Calculated properties

| crystal | space group | theory | result |
|---|---|---|---|
| Sr(ClO3)2 | Fdd2 | r²SCAN | nearest-neighbour Cl–O distance 1.47 Å; nearest-neighbour Sr–O distance 2.57 Å |
| InHCl | I4/mmm | r2SCAN+rVV10 | average In Bader charge 0.76 e; average H Bader charge -0.02 e; average Cl Bader charge -0.74 e |
| CoNbS2 | P21/c | r²SCAN | mean Bader atomic volume of cobalt 11.2 Å³; mean Bader atomic volume of niobium 13.0 Å³; mean Bader atomic volume of sulfur 18.9 Å³ |
| TlSrBr2Cl | Cmcm | r2SCAN with spin–orbit coupling | valence-band spin splitting 0.00 meV; coefficient α of the SOC-induced valence-band spin splitting 0.00 eV Å; spin-orbit-induced spin splitting in the conduction band 0.00 meV; conduction-band spin-splitting coefficient α 0.00 eV Å |
| La4GaGe3 | Pmm2 | r²SCAN | E_form -0.90 eV atom⁻¹ |
| Rb2HfI5Br | I4mm | r2SCAN+rVV10 | nearest-neighbour Hf–Br distance 2.58 Å; nearest-neighbour Hf–I distance 2.83 Å; nearest-neighbour Rb–I distance 3.99 Å |
| In3V2F9 | R-3c | r2SCAN+U | total magnetic moment per atom 0.00 μ_B/atom |
| Cu2FeInTe4 | I-4 | r2SCAN+rVV10 | Pugh ratio (K/G) 2.94; P-wave velocity VP 3.65 km/s; speed of sound (transverse waves) 1.77 km/s; average speed of sound 1.98 km/s; Debye temperature θD 195 K; κL,min 0.43 W/mK |